DFT results

- Se [#152], (0001) biaxial strain, ε∥ = +3%, ε⊥ = 0: PBE+D3(BJ) energy relative to the unstrained cell 4.960 meV/atom, mean in-plane stress, positive in tension 1.048 GPa
- ordered K0.5Li0.5TaO3 [#146]: r²SCAN theoretical smallest direct gap 3.344 eV